DFT results

Calculations on GeSn2C3 (P3m1, No. 156) with r2SCAN yield a softest optical mode frequency at q = 0 (negative if unstable) of 62.34 cm^-1, a mean high-frequency relative permittivity of 8.839 and a long-wavelength index of refraction (isotropic average) of 2.973.

Calculations on CaLa2Ir (R3m, No. 160) with r2SCAN yield a softest optical mode frequency at q = 0 (negative if unstable) of 49.98 cm^-1.